Calculated properties

Calculations on La substituting for Ba in TiZrBa2O6 (space group Fm-3m) (site fraction 1/8) with DFT-PBEsol (remark: doubtful) yield a net spin magnetization integrated over the cell of 0.100 Bohr magnetons and a maximum atom-resolved spin moment of 0.017 Bohr magnetons.